## Mo2NbW (P2/m, No. 10)
DFT (r2SCAN) results
average volume per atom: 16.2 Å^3/atom

## AuPt (P4/mmm, No. 123)
DFT (PBEsol) results
average volume per atom: 15.9 Å^3/atom